DFT results

PET-MAD-S 1.6 (machine-learned potential) predicts that Fr<sub>2</sub>PI<sub>5</sub> in I4mm, No. 107 has an elastic tensor component C<sub>44</sub> of 8.39 GPa, a maximum zone-centre phonon frequency ω<sub>max</sub> of the modelled cell of 316.2 cm⁻¹, a Poisson's ratio (Voigt–Reuss–Hill average) of 0.271, a longitudinal sound velocity v<sub>l</sub> (polycrystalline) of 2.018 km/s, an aggregate shear-wave velocity V<sub>S</sub> of 1.131 km/s and a θ<sub>D</sub> from the mean sound velocity of 103.1 K. r²SCAN gives CaTlSbBr<sub>2</sub>Cl<sub>4</sub> in C2, No. 5 (+1.5% uniaxial strain along [001]) a lowest zone-center optical phonon frequency (negative if imaginary) of 24.99 cm⁻¹, a mean clamped-ion dielectric constant of 3.495 and a zero-frequency electronic refractive index (directional average) of 1.869.